First-principles data

PET-MAD-S 1.6 (machine-learned potential) gives InNaRb2F6 (No. 87) (+1.2% biaxial strain in the (110) plane) (remark: doubtful) a volume of 16.5 Å³/atom.